Calculated properties

crystal; space group; method; mass density [g/cm3]; formation energy ΔE_cp relative to the most competing phases [meV/atom]; cohesive energy [eV/atom]; DOS(E_F) [per eV per atom]
Lu3As2Se; P-3m1; r2SCAN+rVV10; 9.32; 9; 5.58; 0.22
Zr2Ga; I4/mcm; r²SCAN; 6.86; -13; 5.26; 0.84